crystal  symmetry  system  method  result
h-BN  -  ε = -3% along [1-100], all other strain components zero  rev-vdW-DF2  ⟨dNN⟩ 1.416 angstrom; shortest bond length from N to its first coordination sphere 1.416 angstrom; longest N–X distance (X = first-shell neighbor) 1.433 angstrom
ordered Mg0.25Cd0.25Zn0.5S  No. 156  +2% biaxial strain in (0001), no Poisson relaxation  r2SCAN meta-GGA  ⟨dNN⟩ 2.402 angstrom; shortest bond length from Zn to its first coordination sphere 2.346 angstrom; longest Zn–X distance (X = first-shell neighbor) 2.427 angstrom
HfTe2I2  -  nanosheet  r2SCAN meta-GGA  ⟨dNN⟩ 2.843 angstrom; vertical distance between the top and bottom atoms 4.738 angstrom; unit-cell edge length a 7.442 angstrom; lattice parameter b 13.41 angstrom; average nearest-neighbor distance at the 8-coordinate Hf site 2.999 angstrom
BiMn2ScO6  No. 146  -2.4% biaxial strain in (0001), no Poisson relaxation  DFT (PBE)  ⟨dNN⟩ 2.014 angstrom; shortest bond length from Bi to its first coordination sphere 2.328 angstrom; longest Bi–X distance (X = first-shell neighbor) 2.417 angstrom
ordered Sc0.5Ga0.5N  No. 166  in the ScAlN2 lattice  DFT (PBEsol)  ⟨dNN⟩ 2.122 angstrom; average nearest-neighbor distance at the 6-coordinate Ga site 2.107 angstrom
ZnTiO2Cl2  No. 25  in the CdTiO2Cl2 lattice  PBE+D3(BJ)  ⟨dNN⟩ 2.110 angstrom; average nearest-neighbor distance at the 6-coordinate Zn site 2.286 angstrom
ordered SnS0.25Se0.25Te0.5  No. 6  in the Ge4SSeTe2 lattice  rVV10  ⟨dNN⟩ 2.771 angstrom; mean distance between the Sn site and its first-shell neighbors 2.827 angstrom
IrCo3Si4  No. 6  in the IrPd3Si4 lattice  DFT (PBE)  ⟨dNN⟩ 2.414 angstrom; average nearest-neighbor distance at the 10-coordinate Co site 2.680 angstrom